{"formula": "ScCo2NiC", "sg": "P4/mmm", "xc": "DFT (r2SCAN)", "N(E) within ~0.4 eV of EF [states/eV per atom]": 0.633}
{"formula": "TiPdZn2", "sg": "F-43m", "case": "Ag substituting for Pd, 1 in 8", "xc": "r²SCAN+SOC", "N(E) within ~0.4 eV of EF [states/eV per atom]": 0.413}
{"formula": "monoclinic ZrTa3Ir4Si4 (zirconium tantalum iridium silicide)", "sg": "No. 6", "xc": "DFT-LDA", "N(E) within ~0.4 eV of EF [states/eV per atom]": 0.422}
{"formula": "MgYSc2Zn4", "sg": "R-3m", "case": "La substituting for Y, 14.3% La", "xc": "DFT (PBEsol)", "N(E) within ~0.4 eV of EF [states/eV per atom]": 0.662}
{"formula": "orthorhombic LaNiAuSn2 intermetallic", "sg": "No. 67", "case": "bismuth-for-tin substitution (Bi_Sn) (5-fold site), site fraction 1/12", "xc": "r²SCAN+SOC", "N(E) within ~0.4 eV of EF [states/eV per atom]": 0.395}
{"formula": "Pd3Au12In", "sg": "P4/mmm", "case": "neutral Au interstitial, 32-atom cell", "xc": "MS1", "N(E) within ~0.4 eV of EF [states/eV per atom]": 0.322}
{"formula": "NbSe2", "sg": "P-6m2", "xc": "DFT (PBEsol)", "N(E) within ~0.4 eV of EF [states/eV per atom]": 0.750}
{"formula": "trigonal AgMnSe2 (silver manganese selenide)", "sg": "No. 164", "xc": "DFT (PBEsol)", "N(E) within ~0.4 eV of EF [states/eV per atom]": 0.499, "spin polarisation near the Fermi level [%]": 37.71, "largest atomic spin magnetic moment [Bohr magnetons]": 3.800}
{"formula": "hexagonal BaAu3Bi3 intermetallic", "sg": "No. 176", "xc": "DFT (r2SCAN)", "N(E) within ~0.4 eV of EF [states/eV per atom]": 0.350}
{"formula": "triclinic Ni3P (trinickel phosphide)", "sg": "No. 1", "case": "chlorine-for-phosphorus substitution (Cl_P), site fraction 1/8", "xc": "OFR2", "N(E) within ~0.4 eV of EF [states/eV per atom]": 0.729}
{"formula": "cubic Cu3SbS4", "sg": "No. 215", "case": "arsenic-for-sulfur substitution (As_S), 25% As-doped", "xc": "OFR2", "N(E) within ~0.4 eV of EF [states/eV per atom]": 0.436}
{"formula": "orthorhombic Y4C5 (yttrium carbide)", "sg": "No. 55", "case": "phosphorus-for-carbon substitution (P_C) (site 1 of 3), site fraction 1/20", "xc": "DFT (PBEsol)", "remark": "doubtful: the cells may differ in a second way, such as a distortion that only some of them made, so their differences needn't come from the stated change", "N(E) within ~0.4 eV of EF [states/eV per atom]": 0.342}
{"formula": "tetragonal Rh4CuAl5 intermetallic", "sg": "No. 123", "xc": "DFT (r2SCAN)", "N(E) within ~0.4 eV of EF [states/eV per atom]": 0.242}
{"formula": "Sc3CoZn2", "sg": "P4/mmm", "xc": "hybrid DFT (HSE06)", "N(E) within ~0.4 eV of EF [states/eV per atom]": 0.487, "spin polarisation near the Fermi level [%]": 10.68, "largest atomic spin magnetic moment [Bohr magnetons]": 1.653}
{"formula": "tetragonal NiAgCu5 intermetallic", "sg": "No. 107", "xc": "DFT (PBEsol)", "N(E) within ~0.4 eV of EF [states/eV per atom]": 0.555}
{"formula": "trigonal Y3PtIn5 intermetallic", "sg": "No. 157", "case": "mercury-for-indium substitution (Hg_In) (9-fold site), site fraction 1/15", "xc": "SCAN+rVV10", "N(E) within ~0.4 eV of EF [states/eV per atom]": 0.290}
{"formula": "GeSbTe3", "case": "selenium-for-antimony substitution (Se_Sb) in a sheet, site fraction 1/8", "xc": "HSE12", "N(E) within ~0.4 eV of EF [states/eV per atom]": 0.353}
{"formula": "CoNi3Cu4", "sg": "P4mm", "case": "neutral Co vacancy, 32-atom cell", "xc": "r²SCAN+rVV10", "N(E) within ~0.4 eV of EF [states/eV per atom]": 0.733, "spin polarisation near the Fermi level [%]": -57.94, "net magnetic moment of the simulation cell (spin only) [Bohr magnetons]": 13.01, "largest atomic spin magnetic moment [Bohr magnetons]": 2.091}
{"formula": "orthorhombic La2ScIr4Ga3 intermetallic", "sg": "No. 21", "case": "barium-for-lanthanum substitution (Ba_La), site fraction 1/6", "xc": "hybrid DFT (HSE06)", "N(E) within ~0.4 eV of EF [states/eV per atom]": 0.409}
{"formula": "orthorhombic BaPdCuGa2 intermetallic", "sg": "No. 67", "xc": "DFT (r2SCAN)", "N(E) within ~0.4 eV of EF [states/eV per atom]": 0.491}
{"formula": "Sn3S2SeTe3", "sg": "R3", "xc": "r²SCAN+D3(BJ)", "N(E) within ~0.4 eV of EF [states/eV per atom]": 0.236}
{"formula": "trigonal K3TiNb2O9 (potassium titanium niobium oxide)", "sg": "No. 164", "case": "neutral titanium-on-niobium antisite defect (Ti_Nb), periodic cell with 30 atoms", "xc": "HISS", "N(E) within ~0.4 eV of EF [states/eV per atom]": 0.367}
{"formula": "monoclinic Si3C2Ge", "sg": "No. 3", "case": "bismuth-for-germanium substitution (Bi_Ge), site fraction 1/4", "xc": "DFT (PBEsol)", "N(E) within ~0.4 eV of EF [states/eV per atom]": 0.099}
{"formula": "orthorhombic Pd5Te (palladium telluride)", "sg": "No. 65", "xc": "DFT (PBEsol)", "N(E) within ~0.4 eV of EF [states/eV per atom]": 0.823}
{"formula": "monoclinic AsSb5", "sg": "No. 8", "xc": "DFT-LDA", "N(E) within ~0.4 eV of EF [states/eV per atom]": 0.180}
{"formula": "orthorhombic Hf2TiNi4Ge4 (hafnium titanium nickel germanide)", "sg": "No. 71", "xc": "DFT (PBEsol)", "N(E) within ~0.4 eV of EF [states/eV per atom]": 0.453}
{"formula": "tetragonal ScRuGa5 intermetallic", "sg": "No. 123", "xc": "DFT (r2SCAN)", "N(E) within ~0.4 eV of EF [states/eV per atom]": 0.349}
{"formula": "monoclinic Zr2NiGe2 (zirconium nickel germanide)", "sg": "No. 12", "case": "palladium-for-nickel substitution (Pd_Ni), site fraction 1/6", "xc": "hybrid DFT (HSE06)", "N(E) within ~0.4 eV of EF [states/eV per atom]": 0.373}
{"formula": "monoclinic HfZrSe2Te2", "sg": "No. 12", "xc": "rev-vdW-DF2", "N(E) within ~0.4 eV of EF [states/eV per atom]": 0.279}
{"formula": "rhombohedral Sr3MgAl8 intermetallic", "sg": "No. 160", "xc": "DFT (r2SCAN)", "remark": "doubtful", "N(E) within ~0.4 eV of EF [states/eV per atom]": 0.506}
{"formula": "hexagonal V7PbAl4C4 (vanadium lead aluminum carbide)", "sg": "No. 187", "case": "mid pair", "xc": "hybrid DFT (HSE06)", "N(E) within ~0.4 eV of EF [states/eV per atom]": 0.432}
{"formula": "Sc4PdGa3", "sg": "P4/mmm", "xc": "DFT (r2SCAN)", "N(E) within ~0.4 eV of EF [states/eV per atom]": 0.517}